DFT results

r2SCAN gives TaNb2WC4 [R-3m] (R-3m order with 20% unlike pairs) an E_f of -0.48 eV atom⁻¹.
vdW-DF2 gives monoclinic C₂₀H₁₂N₄S₄ [C2/c] an E_f of -0.06 eV atom⁻¹.
LAK predicts that trigonal Sb₂Ga₂SSe₅ [P3̄m1] (remark: doubtful: it includes the strain energy of another functional's geometry) has an E_f of -0.28 eV atom⁻¹.
LDA gives monoclinic tantalum hafnium carbide TaHfC₂ [C2/m] an E_f of -0.94 eV atom⁻¹.
PET-OMat-S (machine-learned potential) predicts that LaInHgTe3 [Cmcm] has an E_f of -0.76 eV atom⁻¹.
TPSS predicts that Pb3Mg3SSe5 [P3m1] (remark: doubtful: it includes the strain energy of another functional's geometry) has an E_f of -0.96 eV atom⁻¹.
rVV10 gives monoclinic C₂₅H₂₃NO [C2] an E_f of -0.12 eV atom⁻¹.
SevenNet-l3i5 (machine-learned potential) predicts that rhombohedral ZnCd₇S₇Se [R3m] has an E_f of -0.66 eV atom⁻¹.
PBEsol gives trigonal CsGeBiBr₆ [P312] an E_f of -1.08 eV atom⁻¹.
MS-PBEl predicts that tetragonal intermetallic Ta₂Cu₃ [P4/nmm] (remark: doubtful: it includes the strain energy of another functional's geometry) has an E_f of 0.08 eV atom⁻¹.
MS-B86bl predicts that monoclinic GaAlPSb [Pm] (remark: doubtful: it includes the strain energy of another functional's geometry) has an E_f of -0.28 eV atom⁻¹.
r2SCAN-L gives SrCaCo4C4 [I422] (remark: doubtful: it includes the strain energy of another functional's geometry) an E_f of 0.11 eV atom⁻¹.